Computed values

AlTaW₆ (No. 123) / PBEsol / V/N 15.8 Å³ per atom
O₆PbSnTi₂ (No. 38), ε_biax = +3.6% in the (001) plane / mBEEF (remark: doubtful: it relaxed to a cell whose proportions differ from the given one's by over 8%) / V/N 14.2 Å³ per atom